Computed values

Compound	Space group	System	Theory	CBM depth below vacuum [eV]
ordered Cd0.25Zn0.75Se0.5Te0.5 (11-20)	P3m1, No. 156	t_film = 4.2 Å	rMS-RPBEl	2.93
Sr3In2P4 (001)	Pnnm, No. 58	t_film = 6.4 Å	TASK	3.06